At the DFT (r2SCAN) level, Mo_Cu in a-Cu50Ta50 (averaged over sites) (remark: a learned potential made the glass) shows a Bader effective charge of Mo, positive for electron loss of -0.32 e, a VB(Mo) of 16.0 Å³, a local magnetic moment of Mo of 0.0 Bohr magnetons and a distance from Mo to its nearest neighbor of 2.52 Å. At the r2SCAN ΔSCF on r2SCAN+rVV10 geometries level, a C atom (bonded to N and 3 C; C-N 1.46 Å, C-C 1.54 to 1.55 Å) of intact adsorbed W(NtBu)2(NMe2)2 on bare alpha-Al2O3 (0001) (adsorbate coverage of 0.73 per nm²) (remark: not checked against measurements) shows a core-level C 1s binding-energy shift (relative to C bonded to N and 3 C in gaseous W(NtBu)2(NMe2)2) of 1.28 eV, an initial-state part of the C 1s shift (relative to C bonded to N and 3 C in gaseous W(NtBu)2(NMe2)2) of 2.05 eV and a final-state (screening) part of the C 1s shift (relative to C bonded to N and 3 C in gaseous W(NtBu)2(NMe2)2) of -0.77 eV. At the DFT (r2SCAN) level, a silicon–vacancy defect pair (Si_Hf–V_O) in monoclinic HfO2 (P21/c) (defect charge 0, O site with CN = 3, host d(O–Hf) = 2.04–2.14 Å) shows a q_Bader(O) for one atom 2.0 Å from the defect center of -1.47 e, a q_Bader(O) for one atom 2.1 Å from the defect center of -1.49 e, a q_Bader(Hf) for one atom 2.4 Å from the defect center of 2.54 e, a q_Bader(O) for one atom 2.7 Å from the defect center of -1.48 e, a mean QTAIM charge q(O) of 2 atoms 2.8 Å from the centre of the defect of -1.29 e and a mean QTAIM charge q(O) of 2 atoms 2.9 Å from the centre of the defect of -1.33 e. According to r2SCAN on HSE06 geometries, an aluminum–carbon defect pair (Al_Si–C_i) in 4H-SiC (P63mc) (4H polytype, charge 0, spin 1/2, on the quasi-cubic site of Si, about Cs symmetry, nucleus: C with 4 Si at 1.88 to 1.91 Å, 2.72 Å from the atom with the most spin, mean of 2 alike) (remark: in a test radical the isotropic part was over 25% off the all-electron value) has an A_iso(¹³C) of 47.3 MHz and a dipolar ¹³C hyperfine coupling constant T (A∥ = a_iso + 2T) of 4.11 MHz. At the r2SCAN+rVV10 level, HF on the TiN(111) surface passivated by 1 ML of oxygen in the next nitrogen lattice sites, a third of it O-H groups and the rest bare O (molecularly adsorbed at 1.08 per nm²) (remark: not checked against measurements; an idealized termination) shows a ΔE_ads (negative means binding) of -0.68 eV. At the transition-state theory on ωB97M-V//r2SCAN+rVV10 level, the reaction O-H* + Si2H6 → O-SiH2(SiH3)* + H2 on a-SiO2 with a surface OH coverage of 4.1 per nm² (cell footprint 1.45 nm², gas pressure set to 10 Pa) (remark: r2SCAN+rVV10 missed its lab check on sticking probabilities; one patch of a glass that a learned potential made; the slab has a lower form) shows an Arrhenius activation energy of the surface reaction starting from the adsorbed state at 250 °C of 1.66 eV, a log10 of the rate constant from the adsorbed state in s⁻¹ at 250 °C of -5.3, a base-10 logarithm of the reverse rate coefficient in s⁻¹ at 250 °C of -13.3 and a log10 γ (γ = reaction probability per collision) at 250 °C of -16.3. According to r2SCAN+rVV10, a freestanding Hf0.5Zr0.5O2 membrane with (100) faces and 8 cation layers, derived from the tetragonal P42/nmc polymorph (3.6 x 3.6 x 5.2 Å reference cell for hkl, interleaved Hf and Zr planes, top and bottom surfaces each with 2 H2O adsorbed per 37 Å² cell) (remark: not checked against measurements) has a ⟨q_Bader⟩ of cations in cation layer 1 (surface layer = 1, average of both faces) of 2.65 e, a ⟨q_Bader⟩ of cations in cation layer 2 (surface layer = 1, average of both faces) of 2.68 e, a ⟨q_Bader⟩ of cations in cation layer 3 (surface layer = 1, average of both faces) of 2.67 e and a ⟨q_Bader⟩ of cations in cation layer 4 (surface layer = 1, average of both faces) of 2.68 e. At the RPBE ΔSCF on r2SCAN+rVV10 geometries level, an O atom (in ClMoO2; bonded to Mo, and to Ru of the surface; one of 2 alike) of reacted MoO2Cl2 (split into ClMoO2 (on O and Ru) and Cl (on Ru)) on Ru(0001)-p(2×2)-O (θ = 1/4, hcp sites) (adsorbate coverage of 0.99 per nm²) (remark: its lab check passed, but had no case like this; other products may be lower) shows an O 1s core-level binding energy relative to EF (calibrated against one experimental peak) of 529.98 eV. According to DFT (r2SCAN), a Ga atom (bonded to 4 O; 3.02 Å from the defect) at interstitial H (charge +1; as a hydroxyl; nearest metals In at 2.6 Å, In at 2.6 Å, Zn at 2.8 Å, Ga at 3.0 Å and Ga at 3.0 Å) in amorphous InGaZnO4 of low density (5.53 g/cm³) (remark: not checked against measurements; a learned potential made the glass; without the cell's charged background, about 0.2 eV higher per unit of positive charge; with the core hole its sign may differ) has a Ga 1s binding energy shift in the initial-state approximation, relative to the Ga mean in the pristine film of -0.19 eV and an initial-state Ga 1s core-level binding energy shift relative to the same atom in the defect-free structure of 0.12 eV. According to r2SCAN+rVV10//rev-vdW-DF2, the reaction Ru(CH3C(O)CC(CH3)O)(acac)* → Ru(acac)* + CH3C(O)CC(CH3)O* on Ru/Si-terminated CsCl-type RuSi(110) (acac: acetylacetonate) (remark: this method puts whole depositions too far uphill) has a ΔrE for separately adsorbed species of 0.19 eV. According to r2SCAN+rVV10, an inhibitor layer of butanethiol (bound by BuSH + OH* → C4H9S* + H2O) on a-Ta2O5 with a surface OH coverage of 4.7 per nm² (supercell area of 1.27 nm²) (remark: this method missed its lab check on layers' densities and losses; one patch of a glass that a learned potential made; the full layer is unfavourable at 200 °C and 100 Pa; the slab has a lower form) has a full-layer coverage, until sites run out or further molecules gain over 0.6 eV less than the first of 3.1 molecules per nm². According to DFT (r2SCAN), interstitial H in amorphous In-Ga-Zn oxide (In:Ga:Zn = 1:2:1) (remark: a learned potential made the glass; not checked against measurements; the RPA puts such levels lower in energy; some of its traps are shallow in r2SCAN, and may ionise in a larger cell) has a spread (1σ) of the +1/-1 defect transition level over sites of 0.23 eV and a transition energy E(+1/-1), standard deviation over sites, after any downhill jump in each charge state of 0.23 eV. According to r2SCAN+rVV10, a surface F atom (bonded to Si of the adsorbate; 0.3 Å above the adsorbate-free surface's top heavy atom) beside reacted SiHCl3 (split into Cl2FHSi (with F from the slab, with no bond to the surface) and Cl (on Si)) on Si(100)-(2×1), with one F on each dimer atom (coverage 0.85 per nm²) (remark: other products may be lower) has a d(F–Si_ads) of 1.59 Å. At the HSE06 on r2SCAN geometries level, a Ga atom (bonded to 4 O at 1.82 to 1.87 Å) (the 3rd highest in coupling of 3 such) in indium gallium oxide (amorphous, 1 In per 1 Ga) (defect-free, melt-quenched sample 4) (remark: such values missed their lab check; a learned potential made the glass) shows a ⁷¹Ga quadrupole coupling constant (C_Q) of 15.2 MHz. According to PBEsol on rescaled r2SCAN geometries, a free-standing 1.81 nm thick (110) film of MoSi2 (I4/mmm) (8 atomic layers, with 5.6 N atoms/nm² adsorbed in an ordered layer on the top face) (remark: not checked against measurements) has an E_ads per N atom (vs. ½ N2, negative = exothermic, ZPE excluded) of -0.64 eV. At the detailed balance with unit sticking on r2SCAN+rVV10//rev-vdW-DF2 level, cyclo[CH(CH3)CH2CH2CH2CH2] adsorbed on Ir(211) (remark: the same calculation in rev-vdW-DF2 missed its lab check on binding energies) shows a log10 of the rate constant for desorption in s⁻¹ at 200 °C of 5.0, a log10 of the rate constant for desorption in s⁻¹ at 300 °C of 7.0 and a log10 of the rate constant for desorption in s⁻¹ at 400 °C of 8.4. According to detailed balance with unit sticking on r2SCAN+rVV10//rev-vdW-DF2, SiH3Br adsorbed on Si-terminated TaSi2(10-12) (remark: the same calculation in rev-vdW-DF2 missed its lab check on binding energies) has a log10 of the rate constant for desorption in s⁻¹ at 200 °C of 12.1, a log10 of the rate constant for desorption in s⁻¹ at 300 °C of 12.5 and a log10 of the rate constant for desorption in s⁻¹ at 400 °C of 12.8. At the DD-RSH-CAM level, interstitial Cl in cubic SrTiO3 (Pm-3m) (remark: a lower state may be missing; the guest may have taken a host atom's site; this method missed its lab check) shows a charge-state transition level (+1/−1) referenced to the VBM of 2.59 eV and a charge-state transition level (+1/−1) under the CBM of 1.68 eV. At the DFT (r2SCAN) level, Zn substituting for Ru at the Σ5 (310)[001] symmetric tilt grain boundary in RuAl with the CsCl structure (one Ru atom replaced by solute per 0.84 nm² of GB, 3.2 Å from the boundary plane) (remark: not checked against measurements) shows a ΔE_seg from a substitutional site in bulk RuAl (negative = attractive) of 0.36 eV. According to hybrid DFT (HSE06), Si on In's site next to interstitial O in bixbyite In2O3 (Ia-3) (in its lowest form at each charge) (remark: not checked against measurements) has an ε(+1/-1) − E_VBM at ΔV/V = -1.5% (hydrostatic) of 2.331 eV, an ε(+1/-1) − E_VBM at ΔV/V = +1.5% (hydrostatic) of 2.177 eV, an Ev-referenced +1/-1 charge-state transition energy at -2% biaxial strain in the (001) plane, most favourable orientation of 2.304 eV, an Ev-referenced +1/-1 charge-state transition energy at +2% biaxial strain in the (001) plane, most favourable orientation of 2.093 eV, an ε(+1/-1) − E_VBM for the lowest-energy orientation under [110] uniaxial stress at -1% strain of 2.239 eV and an ε(+1/-1) − E_VBM for the lowest-energy orientation under [110] uniaxial stress at +1% strain of 2.198 eV. At the r2SCAN-D4//ωB97X-D3(BJ) level, the gas-phase dissociative electron attachment e⁻ + Mo(OMe)4 → Mo(OMe)3⁻ + OCH3 (remark: not checked against measurements; a ground state's spin is unsure) shows a thermochemical reaction threshold ΔE(0 K) of 2.79 eV. According to unimolecular rate theory on ωB97M-V//PBE0-D3(BJ), gaseous SiCl(CH3)3 (10 Pa in N2 carrier gas at 100 Pa) (remark: this method missed its lab check on main-group rates; faster routes may be missing) has a log₁₀ of the overall single-step unimolecular decomposition rate (s⁻¹) at 100 °C of -29.6, a log₁₀ of the overall single-step unimolecular decomposition rate (s⁻¹) at 200 °C of -20.5, a log₁₀ of the overall single-step unimolecular decomposition rate (s⁻¹) at 300 °C of -14.5, a log₁₀ of the overall single-step unimolecular decomposition rate (s⁻¹) at 400 °C of -10.3 and a temperature giving a total first-order rate constant of 0.01 s⁻¹ for one-step unimolecular decomposition of 715 °C. At the DFT (r2SCAN) level, δ′-Ti2N (I41/amd) (r2SCAN structure) shows an average Fermi velocity of 3.47 ×10⁵ m/s. At the rev-vdW-DF2 level, Si2H6 adsorbed on Mo(110) with an F precoverage of 10.7 nm⁻² (A = 1.12 nm²) (remark: the layer rearranges into a higher form than its reference, and a lower one may exist; an adsorbed state may be short-lived; it may split as it lands; the layer has a lower arrangement that the search missed) shows a Bader charge on the adsorbate (net) of 0.07 e, a change in work function due to adsorption of -0.45 eV and a highest harmonic vibrational frequency of the adsorbate of 2199 cm^-1. At the ωB97M-V/SMD//B3LYP-D4 level, the second transition state in the aqueous cleavage of the B-O bond of [B(OH)3-OSiH3]⁻ (a cluster model of borosilicate glass) by OH⁻ (3 further explicit waters, etchant at 1 mol/L, dissociative path; at this point: B-O forms) (remark: continuum solvation is poor at so high a charge) shows a partial charge on the central B from IAO population analysis of 0.90 e, a q_IAO(leaving O) of -1.05 e and a bond order (Wiberg) of the nascent B–O bond of 0.21. According to hybrid DFT (HSE06), wurtzite AlN doped with 12.5% B on the cation sites (stress-free, Al42B6N48 SQS supercell, one configuration) (remark: this method missed its lab check) has a calculated bandgap (counting any defect levels) of 5.74 eV. According to RPBE//r2SCAN+rVV10, initially clean anatase TiO2(101) after substitution of 3.4 O atoms per nm², each by 2 Cl (cell area 1.16 nm²) has a vacuum level shift relative to the unmodified surface, referenced to the electrostatic potential deep in the slab of 1.23 eV. According to HSE06 on r2SCAN geometries, an O atom (bonded to 1 In and 3 Zn; 3.83 Å from the defect) at interstitial H (charge +1; as a hydroxyl; nearest metals Zn at 2.2 Å, Zn at 2.3 Å, In at 2.7 Å, In at 2.8 Å and Zn at 2.9 Å) in indium zinc oxide (amorphous, 1 In per 3 Zn) (remark: such values missed their lab check; a learned potential made the glass) has a ¹⁷O C_Q of 2.69 MHz. At the ωB97X-D3(BJ) level, gaseous ZnEt(NEt2)⁺ (doublet, cation of: (diethylamido)(ethyl)zinc) shows a zinc–carbon distance (centre to ligand) of 1.927 Å, a distance between the zinc and nitrogen atoms of 1.957 Å and an angle C-Zn-N of 178 °. According to DFT (r2SCAN), tungsten hopping between interstitial positions in MoN (Pnma) (a > c > b) has a Bader charge on W in the most stable configuration of 1.70 e, a m_W, lowest-energy state of 0.0 Bohr magnetons, a ΔV_rel (ground state) of 23.7 Å³, a minimum W-N distance in the ground state of 2.11 Å and a minimum W-Mo distance in the ground state of 2.67 Å. According to hybrid DFT (HSE06), an N dangling bond (backed by two Si) near the interface of Si3N4 on Si(001) (0.1 Å into the amorphous Si3N4 from interface 2) (remark: one site in one model; shallow levels aren't counted) has a charge state of lowest formation energy with EF at the silicon valence band edge of 0.00 e and a most stable charge state for a Fermi level at the Si conduction-band edge of -1 e. According to HSE06//r2SCAN+rVV10, initially clean Ge(100)-p(2×2) with buckled dimers after adsorption of 9.4 O atoms per nm² (cell area 1.28 nm²) (remark: a rebuilt layer, which a real surface needn't reach; r2SCAN+rVV10 missed its lab check on level shifts) has a valence band maximum of the slab relative to vacuum of -5.87 eV and a lowest unoccupied state of the slab, referenced to the vacuum level of -4.40 eV.